Cu3Au-type ScIr3(2 2 1) surface; r2SCAN+rVV10; E_surf 2.81 J/m2
hexagonal GdMgAu(11-21) surface (No. 189); r²SCAN; E_surf 1.03 J/m2
La6Ga11TaO28 (C2), (110) surface; r²SCAN; E_surf 1.16 J/m2
CsCeS2 (R-3m), (0001) surface; r²SCAN; E_surf 0.40 J/m2
tetragonal Zr4CuAl(3 2 1) surface (No. 97); r²SCAN; E_surf 1.91 J/m2
monoclinic Cu2Al2Se3S(1 0 1) surface (No. 5); r²SCAN; E_surf 0.55 J/m2
monoclinic Rb(O2)3(1 1 1) surface (No. 15); r²SCAN (remark: perhaps lowered by a distortion); E_surf 0.14 J/m2
cubic Sr4PbAs4(1 1 1) surface (No. 218); r2SCAN+rVV10 (remark: may be polar); E_surf 0.79 J/m2
tetragonal Ti4WC5(3 1 0) surface (No. 87); r²SCAN; E_surf 1.60 J/m2
hexagonal Hf10Ga3Sb3(10-12) surface (No. 189); r²SCAN; E_surf 1.66 J/m2
tetragonal CaPd4Sb2(1 1 0) surface (No. 136); r²SCAN; E_surf 1.02 J/m2
hexagonal ScTe(10-11) surface (No. 194); r2SCAN+rVV10; E_surf 0.82 J/m2